* tetragonal ZrTi<sub>2</sub>TaGe<sub>2</sub> (P4mm), point defect v<sub>Ti</sub><sup>0</sup>, 24-atom cell, from the pure elements: DFT-PBEsol defect formation enthalpy ΔH<sub>f</sub> 2.0 eV
* hexagonal SrRh<sub>6</sub>SbAs<sub>3</sub> (P-6m2), point defect Sb<sub>Rh</sub><sup>0</sup> (11-fold site), 33-atom cell, from the pure elements: SevenNet-l3i5 (machine-learned potential) defect formation enthalpy ΔH<sub>f</sub> 1.9 eV
* tetragonal VCoPt<sub>14</sub> (P4/mmm), point defect Va<sub>Pt</sub><sup>0</sup> (site 2 of 5), 32-atom cell, from the pure elements: DFT-PBEsol defect formation enthalpy ΔH<sub>f</sub> 1.0 eV
* monoclinic PdNb<sub>2</sub>S<sub>6</sub> (C2/m), point defect Pd<sub>S</sub><sup>0</sup> (site 2 of 3), 27-atom cell, from the pure elements: rVV10 defect formation enthalpy ΔH<sub>f</sub> 1.7 eV
* monoclinic Cd<sub>2</sub>Hg<sub>3</sub>STe<sub>4</sub> (Cm), point defect v<sub>Hg</sub><sup>0</sup> (site 1 of 3), 30-atom cell, from the pure elements: DFT-HSE06 (remark: doubtful: it includes the strain energy of another functional's geometry) defect formation enthalpy ΔH<sub>f</sub> 2.1 eV
* orthorhombic Ru<sub>2</sub>Co<sub>3</sub>NiAl<sub>6</sub> (Pmmm), point defect v<sub>Al</sub><sup>0</sup> (next to 6 Al, 4 Co, 2 Ni and 2 Ru), 24-atom cell, from the pure elements: SevenNet-0 (machine-learned potential) defect formation enthalpy ΔH<sub>f</sub> 3.4 eV
* Ba2LaYSe4 (P2/m), neutral Y-on-Ba antisite (site 2 of 2), 32-atom cell, from the pure elements: DFT-PBEsol defect formation enthalpy ΔH<sub>f</sub> 0.8 eV
* tetragonal ScHfZn<sub>2</sub> (P4/mmm), point defect Zn<sub>Hf</sub><sup>0</sup>, 32-atom cell, from the pure elements: DFT-r2SCAN defect formation enthalpy ΔH<sub>f</sub> 0.6 eV
* triclinic Zr<sub>5</sub>S<sub>2</sub> (P-1), point defect H<sub>i</sub><sup>0</sup>, 28-atom cell, S-rich: PET-MAD-S 1.6 (machine-learned potential) defect formation enthalpy ΔH<sub>f</sub> -0.6 eV
* cubic ZnTa<sub>2</sub>N<sub>4</sub> (Fd-3m), point defect v<sub>Zn</sub><sup>0</sup>, 28-atom cell, from the pure elements: DFT-PBEsol defect formation enthalpy ΔH<sub>f</sub> 4.6 eV
* Ti8C3N4 (C2/m), neutral Ti vacancy (next to 3 C and 2 N), 30-atom cell, from the pure elements: optB88-vdW (remark: doubtful: it includes the strain energy of another functional's geometry) defect formation enthalpy ΔH<sub>f</sub> 5.3 eV
* AgAs$_{2}$CuSr$_{2}$ (P-6m2), neutral As vacancy (VAs) (next to 3 Cu), pure-element reservoirs, 24-atom supercell: r2SCAN+D4 defect formation enthalpy ΔH<sub>f</sub> 4.1 eV
* tetragonal Li<sub>2</sub>InGaSe<sub>4</sub> (I-4), point defect Ga<sub>Li</sub><sup>0</sup> (site 1 of 2), 40-atom cell, from the pure elements: AM05 (remark: doubtful: it includes the strain energy of another functional's geometry) defect formation enthalpy ΔH<sub>f</sub> 2.7 eV
* triclinic RaGa<sub>2</sub>SiSe<sub>6</sub> (P1), point defect v<sub>Se</sub><sup>0</sup> (site 2 of 6), 30-atom cell, from the pure elements: DFT-HSE06 defect formation enthalpy ΔH<sub>f</sub> 2.4 eV
* orthorhombic MoO<sub>3</sub> (molybdic anhydride) (Pnna), point defect v<sub>O</sub><sup>0</sup> (next to 1 Mo), 32-atom cell, O-rich: DFT-r2SCAN (remark: doubtful: it includes the strain energy of another functional's geometry) defect formation enthalpy ΔH<sub>f</sub> 3.7 eV
* InGaAl3P5 (P1), neutral Ga vacancy, 40-atom cell, from the pure elements: AM05 (remark: doubtful: it includes the strain energy of another functional's geometry) defect formation enthalpy ΔH<sub>f</sub> 4.6 eV
* trigonal Sb<sub>3</sub>Te<sub>2</sub>S (P-3m1), point defect v<sub>Te</sub><sup>0</sup> (site 1 of 2), 48-atom cell, from the pure elements: HSE06+D3(BJ) (remark: doubtful: it includes the strain energy of another functional's geometry) defect formation enthalpy ΔH<sub>f</sub> 1.9 eV
* monoclinic PbSn<sub>2</sub>S<sub>2</sub>Se (P2<sub>1</sub>), point defect Pb<sub>Se</sub><sup>0</sup>, 24-atom cell, from the pure elements: DFT-r2SCAN (remark: doubtful: it includes the strain energy of another functional's geometry) defect formation enthalpy ΔH<sub>f</sub> 2.7 eV
* tetragonal Zr<sub>2</sub>CoAl<sub>8</sub> (P4/mmm), point defect v<sub>Al</sub><sup>0</sup> (site 2 of 3), 33-atom cell, from the pure elements: DFT-r2SCAN defect formation enthalpy ΔH<sub>f</sub> 1.6 eV
* trigonal MoMnGaN (P-3m1), point defect Mo<sub>Mn</sub><sup>0</sup>, 32-atom cell, from the pure elements: PET-OMat-S (machine-learned potential) defect formation enthalpy ΔH<sub>f</sub> 0.6 eV
* rhombohedral Mg<sub>3</sub>Sc<sub>6</sub>O (R-3m), point defect v<sub>Sc</sub><sup>0</sup> (site 2 of 2), 40-atom cell, from the pure elements: DFT-r2SCAN defect formation enthalpy ΔH<sub>f</sub> 1.3 eV
* trigonal PdSn<sub>6</sub>Bi<sub>2</sub> (P31m), point defect Bi<sub>i</sub><sup>0</sup>, 27-atom cell, from the pure elements: optB88-vdW (remark: doubtful: it includes the strain energy of another functional's geometry) defect formation enthalpy ΔH<sub>f</sub> 2.0 eV
* trigonal HfZrSe<sub>2</sub>Te<sub>2</sub> (P3m1), point defect Te<sub>Se</sub><sup>0</sup> (site 2 of 4), 48-atom cell, from the pure elements: HSE06+D3(BJ) (remark: doubtful: it includes the strain energy of another functional's geometry) defect formation enthalpy ΔH<sub>f</sub> 0.6 eV
* tetragonal MgPt<sub>2</sub>Ni (P4/mmm), point defect v<sub>Ni</sub><sup>0</sup>, 32-atom cell, from the pure elements: DFT-PBEsol defect formation enthalpy ΔH<sub>f</sub> 1.2 eV